Simulation summary

Crystal  Symmetry  System  Theory  Remark  Result
MoMnInC  P-3m1, No. 164  vanadium substituting for Mn, 1 in 8  r²SCAN  -  D(E) averaged from about 0.4 eV below to about 0.4 eV above EF 0.432 states/eV per atom; spin polarization near the Fermi level -8.37 %; total spin magnetic moment of the cell 20.69 μB; largest on-site spin moment 2.996 μB
Cu2AsO4  I41/amd, No. 141  Sn substituting for As, 1 in 4  PBEsol  -  D(E) averaged from about 0.4 eV below to about 0.4 eV above EF 0.325 states/eV per atom; spin polarization near the Fermi level -61.45 %; total spin magnetic moment of the cell 4.992 μB; largest on-site spin moment 0.439 μB
TaNb2MoCo8  Cm, No. 8  -  PBEsol  -  D(E) averaged from about 0.4 eV below to about 0.4 eV above EF 1.484 states/eV per atom; spin polarization near the Fermi level -4.25 %; largest on-site spin moment 0.203 μB
IrInO4  P2/c  neutral In-on-Ir antisite, 24-atom cell  HSE06  doubtful: a missing or small moment may come from starting with too little spin, or none  D(E) averaged from about 0.4 eV below to about 0.4 eV above EF 0.233 states/eV per atom
Ba3SrMg8  R3m, No. 160  Li substituting for Mg (site 4 of 4), 1 in 32  r²SCAN+SOC  -  D(E) averaged from about 0.4 eV below to about 0.4 eV above EF 0.832 states/eV per atom
Mg4CuGa  I422, No. 97  Ag substituting for Mg, 1 in 16  PBEsol  -  D(E) averaged from about 0.4 eV below to about 0.4 eV above EF 0.368 states/eV per atom
Pt2PdF9  P321  neutral Pt interstitial, 36-atom cell  PBEsol  doubtful: a missing or small moment may come from starting with too little spin, or none  D(E) averaged from about 0.4 eV below to about 0.4 eV above EF 0.385 states/eV per atom
PdAu2Cu4Sn5  P3m1, No. 156  Mn substituting for Cu (site 1 of 4), 1 in 12  PBEsol  -  D(E) averaged from about 0.4 eV below to about 0.4 eV above EF 0.432 states/eV per atom; spin polarization near the Fermi level -3.47 %; largest on-site spin moment 2.798 μB
Y2Zn4GaAl3  P-4m2, No. 115  Hg substituting for Ga, 1 in 4  HSE06  -  D(E) averaged from about 0.4 eV below to about 0.4 eV above EF 0.229 states/eV per atom
YNi4Al  Cmmm  neutral Y vacancy, 36-atom cell  r²SCAN+rVV10  -  D(E) averaged from about 0.4 eV below to about 0.4 eV above EF 0.723 states/eV per atom
LaYAgCu  P4mm  Zn substituting for Cu, 1 in 8  vdW-DF2  -  D(E) averaged from about 0.4 eV below to about 0.4 eV above EF 0.976 states/eV per atom
Ru9Ir7  P3m1, No. 156  Ag substituting for Ru (site 1 of 9), 11.1% Ag  LDA  -  D(E) averaged from about 0.4 eV below to about 0.4 eV above EF 0.946 states/eV per atom
Au4In10Bi  P-1, No. 2  neutral vacant Au site (site 1 of 2), 30-atom cell  r²SCAN+SOC  -  D(E) averaged from about 0.4 eV below to about 0.4 eV above EF 0.371 states/eV per atom
Cd2Pt2SiGe  Pmc21  -  LDA (VWN)  -  D(E) averaged from about 0.4 eV below to about 0.4 eV above EF 0.335 states/eV per atom
MnCo2Ga4  P4/mmm  -  r²SCAN  -  D(E) averaged from about 0.4 eV below to about 0.4 eV above EF 0.457 states/eV per atom; largest on-site spin moment 3.321 μB
Sr3Mn2FeO9  P3m1  neutral Sr vacancy (site 2 of 3), 45-atom cell  r²SCAN  doubtful  D(E) averaged from about 0.4 eV below to about 0.4 eV above EF 0.234 states/eV per atom